- Y6PtS5 (C2/m), (131) surface: r2SCAN specific surface energy 0.81 J/m²
- Y2AsS (R-3m), (10-14) surface: r2SCAN workfunction 2.73 eV
- CuHg2AlTe4 (I-4), temperature: 300: r2SCAN+rVV10 c-axis lattice thermal conductivity at 300 K from the Boltzmann transport equation with r2SCAN 1.20 W/m-K
- PbGe3Se4 (Pm): r2SCAN+rVV10 r2SCAN phonon thermal conductivity in the a direction at 300 K from Boltzmann transport theory 1.21 W/m-K, b-axis κ_l at T = 300 K obtained by solving the BTE with the r²SCAN functional 2.75 W/m-K, c-axis lattice thermal conductivity at 300 K from the Boltzmann transport equation with r2SCAN 0.66 W/m-K, phonon MFP at 50% of cumulative κ_L at 300 K from the Boltzmann transport equation with r2SCAN 12.4 nm, isotopically pure average lattice thermal conductivity at 300 K (r2SCAN, BTE) 1.56 W/m-K, 4-phonon to total scattering rate ratio for heat-carrying modes (phonon BTE, r2SCAN, 300 K) 11.4 %